{"formula": "GeNbO₄", "sg": "C2/m", "xc": "r²SCAN+rVV10", "ΔH_f [eV/atom]": -2.4}
{"formula": "Mo₉Si", "sg": "I4₁/a", "xc": "DFT (r2SCAN)", "magnetic moment [μB per atom]": 0.0}